Computed values

I4/mmm Rb2HgO2(110) on P63/mmc BN(0001), fit 2; r²SCAN+rVV10 with HSE06 band edges; valence band offset E_v(Rb₂HgO₂) − E_v(BN) 1.75 eV; conduction band offset E_c(Rb₂HgO₂) − E_c(BN) -0.372 eV
fcc Au (100)/orthorhombic KNbO₃ (100); r²SCAN+rVV10; smallest cross-interface atomic separation 3.46 Å; interface dipole 0.902 eV
cubic PbS (100)/tetragonal LaCuOSe (100) interface; r²SCAN+rVV10 with HSE06 band edges; valence band offset E_v(PbS) − E_v(LaCuOSe) 0.416 eV; conduction band offset E_c(PbS) − E_c(LaCuOSe) -1.76 eV
rhombohedral CuGaO₂ (01-12)/cubic GeTe (100) interface; r²SCAN+rVV10 with HSE06 band edges; valence band offset E_v(CuGaO₂) − E_v(GeTe) -1.17 eV; conduction band offset E_c(CuGaO₂) − E_c(GeTe) 0.990 eV
Cu (111)/CaSnO₃ (001) (orthorhombic perovskite structure); r²SCAN+rVV10 with HSE06 band edges; n-type SBH 0.940 eV
CdGaON (space group Pca21); an estimate of the branch point (r²SCAN); branch-point energy relative to the valence band maximum 1.83 eV
antifluorite Rh₂P (110)/cubic La₂Hf₂O₇ (110) interface; r²SCAN+rVV10 with HSE06 band edges (remark: this method failed a lab check: a barrier's change between two metals on one substrate); n-type SBH 2.62 eV; p-type SBH 3.28 eV
pyrochlore Bi₂Ru₂O₇ (110)/SiC (110) (F-43m) interface; r²SCAN+rVV10 with HSE06 band edges (remark: this method failed a lab check: a barrier's change between two metals on one substrate); n-type SBH 0.937 eV; p-type SBH 1.29 eV